First-principles data

| Crystal | Space group | System | Functional | Remark | Volume per atom [Å^3/atom] |
|---|---|---|---|---|---|
| MnNi2 | C2/m | - | SevenNet-0 (machine-learned potential) | not the ground state | 11.6 |
| Rb3CuI2 | Immm | - | DFT-PBEsol | - | 46.6 |
| SnSiO4 | Cmmm | +1% (010) biaxial strain | rigid-ion Morse (force field) | - | 10.2 |
| Hf3Rh | Fm-3m | - | HISS | - | 19.1 |
| TiRhNi2 | I4/mmm | under an applied pressure of 4.5 GPa | DFT (LDA) | - | 11.7 |
| Ti2CuAl3 | Cmmm | - | r²SCAN+SOC | - | 15.0 |
| Au2SbTe | Amm2 | - | rev-vdW-DF2 | doubtful: it relaxed to a cell whose proportions differ from the given one's by over 8% | 24.5 |
| In2PAs | P-4m2 | - | DFT-PBEsol | - | 26.8 |